Calculated properties

optB88-vdW//rev-vdW-DF2 predicts that the reaction HBr* → Br* + H* on Si-terminated TiSi(210) (axes b < c < a) (remark: the same calculation in rev-vdW-DF2 missed its lab check; the saddle is mainly another motion than the bond's breaking) has an activation energy from the adsorbed reactant of 0.05 eV and an energy of the activated complex relative to the reactant in the gas phase of -0.50 eV.
optB88-vdW//rev-vdW-DF2 gives the reaction CH3OH* → CH2OH* + H* on Ru(10-15) (remark: the same calculation in rev-vdW-DF2 missed its lab check) an activation energy from the adsorbed reactant of 0.52 eV and an energy of the activated complex relative to the reactant in the gas phase of -0.52 eV.
optB88-vdW//rev-vdW-DF2 predicts that Mo(CH2CHCHCH2)2* dissociation into Mo(CH2CHCHCH2)* and CH2CHCHCH2* on Mo(110) (remark: the same calculation in rev-vdW-DF2 missed its lab check; the barrier may be too low, as DFT didn't follow the whole path; the barrier may be far too high, as the path may not begin at the reactant's lowest pose) has an activation energy from the adsorbed reactant of 1.05 eV.
r²SCAN+rVV10//rev-vdW-DF2 gives SiFI3* dissociation to SiFI2* + I* over the Ru/Si-terminated CsCl-type RuSi(110) slab (remark: the same calculation in rev-vdW-DF2 missed its lab check; the saddle is mainly another motion than the bond's breaking) an activation energy from the adsorbed reactant of 0.08 eV and an energy of the activated complex relative to the reactant in the gas phase of -1.12 eV.
RPBE//rev-vdW-DF2 predicts that SiH4* dissociation to SiH3* and H* on NiSi(010) with mixed Ni/Si termination (indexed with b < a < c) has an activation energy from the adsorbed reactant of 0.16 eV and an energy of the activated complex relative to the reactant in the gas phase of -0.06 eV.
r²SCAN+rVV10//rev-vdW-DF2 gives scission of surface-bound CH3C(CH)NCHCHNC(CH)CH3 into surface-bound CH3C(CH)NCHCHN and CH3CCH on the Al/Ni termination of NiAl(110) (remark: the same calculation in rev-vdW-DF2 missed its lab check) an activation energy from the adsorbed reactant of 1.22 eV.
rev-vdW-DF2 gives CH2C(O)CHCO* dissociation into CH2C(CH)O* and CO* on Rh(111) (remark: this method missed its lab check) an activation energy from the adsorbed reactant of 0.82 eV.
RPBE//rev-vdW-DF2 predicts that the reaction SiHF3* → SiF3* + H* on Mo/Si-terminated tetragonal MoSi2(110) (remark: it probably has a faster way to split; DFT didn't follow the whole path; an earlier saddle may be higher) has an activation energy from the adsorbed reactant of 1.06 eV and an energy of the activated complex relative to the reactant in the gas phase of 0.55 eV.
optB88-vdW//rev-vdW-DF2 gives the reaction CH3NH* → CH2NH* + H* on Si-terminated Mo5Si3(110) (remark: the same calculation in rev-vdW-DF2 missed its lab check) an activation energy from the adsorbed reactant of 1.80 eV.
RPBE//rev-vdW-DF2 predicts that the elementary step *C6H6 → *cyclo[CCHCHCHCHCH] + *H on the Ir(211) facet has an activation energy from the adsorbed reactant of 1.57 eV and an energy of the activated complex relative to the reactant in the gas phase of 0.45 eV.
rev-vdW-DF2 predicts that the fragmentation of adsorbed Al(C2H5)2Cl into Al(C2H5)Cl and C2H5 adspecies on Al-terminated RuAl(100) (remark: this method missed its lab check; the saddle has no imaginary mode on a rigid slab) has an activation energy from the adsorbed reactant of 0.73 eV and an energy of the activated complex relative to the reactant in the gas phase of -1.22 eV.
optB88-vdW//rev-vdW-DF2 gives the loss of one H atom from adsorbed CH3CH(CH2)CH3 to the Al/Rh-terminated RhAl(110) surface, leaving CH3C(CH2)CH3* and H* (remark: the same calculation in rev-vdW-DF2 missed its lab check) an activation energy from the adsorbed reactant of 0.54 eV.